Simulation summary

crystal, system, functional, minimum N–O interatomic distance in charge state +5 [angstrom], off-center displacement of N (charge state +5) [angstrom], minimum N–O interatomic distance in charge state +4 [angstrom], off-center displacement of N (charge state +4) [angstrom], minimum N–O interatomic distance in charge state +3 [angstrom], off-center displacement of N (charge state +3) [angstrom]
ferroelectric orthorhombic zirconium(IV) oxide, "N_O center, at the 4a Wyckoff position with 3 Zr + 1 O neighbours, average distance 2.23 Å", DD-RSH-CAM, 1.23, 1.88, 1.31, 1.60, 1.42, 1.47